nickel chromium antimonide NiCrSb2 (space group P63/mmc), using the NiWSb2 cell parameters | LDA+SOC | density of states within about 0.2 eV of the Fermi energy: 0.821 states/eV per atom | largest local spin magnetic moment μ_spin: 2.494 μ_B | largest orbital moment magnitude on any atom: 0.003 μ_B
La3In2Ga intermetallic (space group P-3m1) | HISS+SOC | density of states within about 0.2 eV of the Fermi energy: 0.325 states/eV per atom
RhAl3 intermetallic (space group P63/mmc) | rSCAN | density of states within about 0.2 eV of the Fermi energy: 0.175 states/eV per atom
PuCoC2 (space group Amm2) | DFT-LDA | density of states within about 0.2 eV of the Fermi energy: 1.843 states/eV per atom | Fermi-surface average of vF: 0.815 10⁵ m/s | spin polarization around the Fermi energy: 85.52 % | largest local spin magnetic moment μ_spin: 4.671 μ_B
Ir3AgCu2 intermetallic (space group P3m1) | TPSS | density of states within about 0.2 eV of the Fermi energy: 0.831 states/eV per atom
MoPd2 intermetallic (space group Cmcm) | revTPSS | density of states within about 0.2 eV of the Fermi energy: 0.559 states/eV per atom
magnesium zinc molybdenum arsenide MgZnMo2As4 (space group P-3m1) | r²SCAN | density of states within about 0.2 eV of the Fermi energy: 0.248 states/eV per atom
CeCoSb2 (space group P4/nmm) | mBEEF | density of states within about 0.2 eV of the Fermi energy: 1.227 states/eV per atom | spin polarization around the Fermi energy: 47.10 % | largest local spin magnetic moment μ_spin: 1.203 μ_B
zinc silicide Zn8Si (space group I4/mmm), using the Cu8Si cell parameters | MS-B86bl (remark: doubtful: the k-mesh, or the interpolation on it, may be too coarse) | density of states within about 0.2 eV of the Fermi energy: 0.231 states/eV per atom
HfPd intermetallic (space group P4/nmm), (110) plane strained biaxially by +3%, remaining dimensions unchanged | HSE | density of states within about 0.2 eV of the Fermi energy: 0.598 states/eV per atom | Fermi-surface average of vF: 2.914 10⁵ m/s | energy difference ΔE with respect to the unstrained lattice: 32.13 meV per atom | half-trace of the in-plane stress tensor (compression negative): 8.674 GPa
lanthanum copper zinc germanide LaCuZnGe2 (space group I-4m2) | r²SCAN+SOC | density of states within about 0.2 eV of the Fermi energy: 0.358 states/eV per atom
WRuCu (space group I4mm), -1% biaxial strain in the (110) plane | rMS-RPBEl | density of states within about 0.2 eV of the Fermi energy: 0.886 states/eV per atom | Fermi-surface average of vF: 2.251 10⁵ m/s
ScCo5 (space group P6/mmm) | AM05 | density of states within about 0.2 eV of the Fermi energy: 1.430 states/eV per atom | spin polarization around the Fermi energy: -76.20 % | largest local spin magnetic moment μ_spin: 1.572 μ_B
Si3Cr2C2N3 (space group R3m), at 16 GPa | GGA-PBEsol | density of states within about 0.2 eV of the Fermi energy: 0.412 states/eV per atom | spin polarization around the Fermi energy: -2.57 % | largest local spin magnetic moment μ_spin: 0.203 μ_B
HfZrTaS6, sheet, -1.2% biaxial strain in its plane | AM05 | density of states within about 0.2 eV of the Fermi energy: 0.290 states/eV per atom | energy difference ΔE with respect to the unstrained lattice: 3.357 meV per atom | average in-plane stress (tensile positive): -1.329 N/m
TaTi intermetallic (space group P4/nmm) | WC | density of states within about 0.2 eV of the Fermi energy: 1.799 states/eV per atom | Fermi-surface average of vF: 3.360 10⁵ m/s